{"compound": "NbTi2Te6", "space_group": "#12", "method": "TASK", "DOS within ~0.2 eV of EF [states/eV per atom]": 0.533}
{"compound": "PbFeC2O6", "space_group": "#166", "method": "SevenNet-l3i5 (machine-learned potential)", "atomic volume [A^3/atom]": 12.4}
{"compound": "Pt2Pd5", "space_group": "#12", "method": "DFT (r2SCAN)", "a-axis lattice constant [Å]": 8.763, "unit-cell parameter b [Å]": 3.921, "c [Å]": 6.188, "ρ_calc [g/cm^3]": 14.54, "nearest-neighbor distance averaged over all atoms [Å]": 2.751, "conventional-cell β [degrees]": 97.87}
{"compound": "La2PdCuO6", "space_group": "#148", "system": "(0001) biaxial strain, ε∥ = +3%, ε⊥ = 0", "method": "DFT (PBEsol)", "DOS within ~0.2 eV of EF [states/eV per atom]": 0.595, "strain energy [meV per atom]": 24.87, "direction-averaged in-plane stress σip (positive for tension) [GPa]": 10.66}
{"compound": "SrCaLa4O8", "space_group": "Amm2", "method": "DFT (PBEsol)", "atomic volume [A^3/atom]": 16.6}
{"compound": "Zn2AlNO2", "space_group": "#36", "method": "DFT (r2SCAN)", "formation enthalpy [eV/atom]": -1.73}
{"compound": "MgZn4S4Te", "space_group": "I-4m2", "system": "on the lattice of MgCd4S4Te", "method": "hybrid DFT (HSE06)", "computed direct gap Eg,dir [eV]": 1.682}
{"compound": "Zr2HgAl", "space_group": "#38", "method": "RPA@r²SCAN", "formation enthalpy [eV/atom]": -0.32}
{"compound": "Rh10SnGe5", "space_group": "Pm", "system": "+3% biaxial strain in the (001) plane, other dimensions held", "method": "PET-OMat-S (machine-learned potential)", "strain energy [meV per atom]": 29.61, "direction-averaged in-plane stress σip (positive for tension) [GPa]": 9.880}
{"compound": "A15 V3Co", "system": "uniaxial [110] strain of +1%", "method": "MEAM (force field)", "atomic volume [A^3/atom]": 13.0}
{"compound": "6R-tantalum diselenide", "method": "r²SCAN+D3(BJ)", "a-axis lattice constant [Å]": 3.466, "c [Å]": 37.86, "ρ_calc [g/cm^3]": 8.570, "nearest-neighbor distance averaged over all atoms [Å]": 2.589, "shortest Ta–neighbor distance in the first coordination shell [Å]": 2.586, "largest Ta–ligand distance in the first coordination shell [Å]": 2.595, "experiment": "a = 3.455 Å (6R); TaSe2 (2H, P63/mmc): density = 8.66 g/cm³"}
{"compound": "Ta3Ni4", "space_group": "#139", "system": "uniaxial [100] strain of +2%", "method": "DFT (r2SCAN)", "atomic volume [A^3/atom]": 13.8}